{"compound": "Ba3ZrHf2O9", "space_group": "P4/mmm", "method": "PBEsol", "remark": "doubtful", "directional harmonic mean hole mass ⟨1/mh*⟩⁻¹ [m₀]": 1.205}